We ran r2SCAN on RbBa2ReN4 (P2_1, No. 4) and found that its ⟨V_Bader⟩(Rb) is 24.4 Å3, its ⟨V_Bader⟩(Ba) is 26.3 Å3, its ⟨V_Bader⟩(Re) is 13.3 Å3 and its ⟨V_Bader⟩(N) is 18.7 Å3. When Sc4GeTe2S (P2/m, No. 10) is calculated with r2SCAN, the main component Vzz of the EFG tensor at Ge is 0.73 ×10²¹ V/m², the asymmetry parameter of the electric field gradient at Ge is 0.09, the modulus of the germanium nuclear quadrupole coupling e²Qq/h is 3.45 MHz, the maximum germanium nuclear quadrupole resonance (NQR) frequency is 0.575 MHz, the main component Vzz of the EFG tensor at S is 0.81 ×10²¹ V/m² and the asymmetry parameter of the electric field gradient at S is 0.47. When YSc2Al3 (P4/mmm, No. 123) is calculated with r2SCAN, the real part of the relative permittivity at 633 nm is -0.73 and the imaginary part of the dielectric constant at a wavelength of 633 nm is 30. We ran r2SCAN on RbCoTiS3 (P2_1/m, No. 11) and found that its modulus of the cobalt nuclear quadrupole coupling e²Qq/h is 22.8 MHz, its maximum cobalt nuclear quadrupole resonance (NQR) frequency is 4.62 MHz, its main component Vzz of the EFG tensor at Ti is -1.97 ×10²¹ V/m², its asymmetry parameter of the electric field gradient at Ti is 0.21, its modulus of the titanium nuclear quadrupole coupling e²Qq/h is 11.7 MHz and its maximum titanium nuclear quadrupole resonance (NQR) frequency is 2.51 MHz.